Calculated properties

According to PET-OMAD-S (machine-learned potential), a monoclinic HgPb2Sn(010) slab (space group Cm) (5.1-Å-thick slab) (remark: doubtful) has a specific surface energy of 0.32 J/m2.
At the AM05 level, an orthorhombic GaAl2PAs2(010) slab (space group Imm2) (6.0-Å-thick slab) shows an ionization potential of 5.25 eV.
According to r2SCAN meta-GGA, monoclinic InGa2Sb3 (space group Cm) has a minimum interatomic distance of 2.657 Å.
At the PET-OMAD-S (machine-learned potential) level, orthorhombic ordered In0.8Al0.2P (space group Imm2) shows an E_f of -0.27 eV atom⁻¹.
At the DFT (PBE) level, a L10 AuAg(110) slab (10.3-Å-thick slab) shows an average nearest-neighbor distance of 2.903 Å and a height difference between the highest and lowest nuclei in the film of 8.307 Å.
According to DFT (PBEsol), a Br dopant on an I site in rhombohedral ordered K0.5Na0.5I (space group R-3m) (substitution level 1/14) has an a-axis lattice constant of 4.697 Å, a lattice parameter c of 23.31 Å, an average distance from the impurity site to the 6 nearest atoms of 3.218 Å and a relative change in mean atomic volume of -1.415 %.
At the DFT (PBEsol) level, a monoclinic ZnSnAsP(010) slab (space group Cc) (8.1-Å-thick slab) shows an EA of 4.49 eV.
At the DFT (PBEsol) level, a thin film exposing the (100) face of NiCu (~8 Å thick ({111} of the parent cubic lattice)) shows an electronic DOS in a window of about ±0.2 eV centered on the Fermi energy of 1.169 states/eV per atom, a spin polarisation of the electronic states near the Fermi level of -52.51 % and a highest spin moment of any atom of 0.297 μ_B.
At the PBE0@PBE level, a sheet of In3Ga5Se8 (space group Cm) (2 layers) (remark: doubtful) shows an ionization potential of 6.19 eV.
At the r2SCAN meta-GGA level, the neutral In vacancy (site 3 of 3) in triclinic In3GaAl2N6 (space group P1) (24 atoms/cell) shows a total spin magnetic moment of the cell of 3.001 μ_B and a highest spin moment of any atom of 0.557 μ_B.
At the DFT-LDA level, monoclinic Sn2Ge5C (space group Pm) shows an electronic DOS in a window of about ±0.4 eV centered on the Fermi energy of 0.257 states/eV per atom.
At the optB88-vdW level, a (001) slab of monoclinic gallium niobate (GaNbO4) (space group C2/m) (12.6-Å-thick slab) shows an ionization potential of 7.25 eV.
At the DFT-LDA level, a sheet of ZnIn2S4 (remark: doubtful) shows a work function φ of 6.69 eV.
According to DFT (PBEsol), a monoclinic InGaAlN3(001) slab (space group P21) (9.8-Å-thick slab) has an ionization potential of 6.15 eV.
According to WC+SOC, trigonal SnSi5 (space group P-3m1) has an electronic DOS in a window of about ±0.4 eV centered on the Fermi energy of 0.103 states/eV per atom.
According to DFT (PBEsol), monoclinic ScInGaN3 (space group Cm) has an E_f of -0.64 eV atom⁻¹.